DFT results

According to B3LYP-D4/C-PCM with no outer waters, [Hf(C9H6NO)(OH)5]2− in water (pentagonal bipyramidal, singlet, ligand bound by 1 phenolic O and 1 ring N; ligand, in any protonation state: 8-hydroxyquinolinate) has a bond length from Hf to the ligand's phenolic O of 2.248 Å, a bond length from Hf to the ligand's ring N of 2.540 Å, a shortest bond length from Hf to hydroxide of 2.115 Å and a longest bond length from Hf to hydroxide of 2.148 Å.